Simulation summary

| Compound | Space group | Theory | Double refraction | RI | lab value |
|---|---|---|---|---|---|
| Zn2CdMg2Te5 | #119 | r2SCAN, of the electrons alone, at long wavelengths | 0.039 | 2.544 | - |
| Fe2Ca11N10 | #8 | HSE06, on the structure from r2SCAN, of the electrons alone, at long wavelengths | 0.176 | 2.235 | - |
| Li8SiO6 | P63cm | HSE06, of the electrons alone, at long wavelengths | 0.007 | 1.603 | - |
| LaGeS3 | P21/c | r2SCANh, of the electrons alone, at long wavelengths | 0.042 | 2.450 | - |
| Nb13LiO33 | #12 | r2SCANh, of the electrons alone, at long wavelengths | 0.113 | 2.143 | - |
| SnTi2O6 | #162 | r2SCANh, of the electrons alone, at long wavelengths | 0.244 | 2.289 | - |
| Er4Ba3O9 | #155 | r2SCANh, of the electrons alone, at long wavelengths | 0.030 | 1.935 | - |
| CaHoV2O6 | Pc | HSE06, on the structure from r2SCAN+U, of the electrons alone, at long wavelengths | 0.099 | 2.354 | - |
| CdBaO2 | #62 | r2SCAN, of the electrons alone, at long wavelengths | 0.023 | 2.157 | - |
| vaterite-type GdBO3 | #15 | HSE06, on the structure from r2SCAN, of the electrons alone, at long wavelengths | 0.015 | 1.821 | GdBO3 (phase not stated): refractive index = 1.831 (at 589 nm, greatest principal value) |
| BaLu2O4 | Pnma | r2SCAN, of the electrons alone, at long wavelengths | 0.032 | 2.025 | - |
| perovskite ScYO3 | - | r2SCAN, of the electrons alone, at long wavelengths | 0.053 | 2.085 | - |